DFT results

Within r2SCAN shifted to the HSE06 gap, Ag2Cr3NbS8 (silver chromium niobium sulfide) (P222_1) is found to have a refractive index in the long-wavelength limit of 3.57, a high-frequency dielectric constant of 12.8, a refractive index at 589 nm of 3.12, a zero-frequency electronic birefringence Δn(0) of 0.177, a birefringence at a wavelength of 589 nm of 0.119 and a photon energy at which the direct absorption coefficient reaches 1 μm⁻¹ of 0.78 eV. Within r2SCAN+U shifted to the HSE06 gap, Ti5Mn3Sr7BaO24 (Cm) is found to have a refractive index in the long-wavelength limit of 2.35, a high-frequency dielectric constant of 5.50, a refractive index at 589 nm of 2.52, a zero-frequency electronic birefringence Δn(0) of 0.035, a birefringence at a wavelength of 589 nm of 0.099 and a photon energy at which the direct absorption coefficient reaches 1 μm⁻¹ of 2.39 eV.